First-principles data

Q: What does rev-vdW-DF2 give for MoH(NH3)Cp2 adsorbed on Mo/N-terminated β-Mo2N(001)?
A: The closest Mo(ads)–N(surf) contact is 2.03 Å, the shortest Mo(adsorbate)–Mo(surface) bond length is 2.59 Å, the closest C(ads)–Mo(surf) contact is 2.18 Å, the closest H(ads)–Mo(surf) contact is 1.87 Å, the adsorbate C–H bond length is 1.16 Å and the longest C-C bond length in the adsorbate is 1.52 Å.